DFT results

compound  case  method  remark  effective activation Gibbs energy at 25 °C (maximum rise above the lowest preceding minimum, reactants included) [kJ mol⁻¹]  lg(k/s⁻¹) per bond from Eyring theory at 25 °C and c(etchant) = 1 mol/L
aqueous Si-N acid hydrolysis of Si(OH)₃-NHSiF₃ (SiN cluster model) with H₃O⁺  3 further explicit waters, etchant at 1 mol/L, associative path  PBE0-D3(BJ)/SMD//B3LYP-D4  this method missed its lab check; probably too high, as the hydronium must stay beside the bond; ωB97M-V's Si-N barriers are far below those from measured etch rates  82.1  -1.6